DFT results

## SrMg6Ge2 (P4/mmm), Bi substituting for Ge, 1 in 8
r2SCAN+SOC results
substitution energy: 0.20 eV